Compound & Symmetry & System & Functional & Remark & Electron effective mass [m_e] \\
\hline
Xe & Im-3m & - & HSE06+D3 & - & 0.45 \\
CaB2Se4 & I4/m & - & MN15-L & doubtful & 0.93 \\
PbAt$_2$ & R-3m, No. 166 & - & rVV10 & - & 0.19 \\
In3Ga2N5 & I-4m2 & - & r2SCAN & - & 0.06 \\
C4H4TlI3N2 & P-1 & +0.75% uniaxial strain along [010] & HSE06+D3(BJ) & doubtful & 1.80 \\
AlB$_2$N$_3$ & Cm, No. 8 & at 1.5 GPa & rev-vdW-DF2 & - & 0.91 \\
MgTlSbBr$_6$ & P-31m, No. 162 & - & r2SCAN & - & 0.85 \\
IrNaCs$_2$O$_6$ & Fm-3m, No. 225 & - & PBEsol & - & 0.95 \\